Calculated properties

r2SCAN+rVV10 shifted to the HSE06 gap predicts that K₂AgAuCl₆ in #12 has an index of refraction along b at a wavelength of 589 nm of 0.63, a refractive index at 589 nm for light polarized at 4° to a of 1.70 and a n (λ = 589 nm, E nearly ⊥ ab) of 2.11. DFT-r2SCAN predicts that Ta₃MnGa₂C₂ in #156 has a number of 5d electrons per tantalum atom in filled states of 3.9, a normalized first moment of the occupied Ta 5d projected density of states about EF of -3.76 eV, a number of 3d electrons per manganese atom in filled states of 5.5, a normalized first moment of the occupied Mn 3d projected density of states about EF of -3.12 eV, a number of 4s electrons per gallium atom in filled states of 1.2 and a normalized first moment of the occupied Ga 4s projected density of states about EF of -6.89 eV.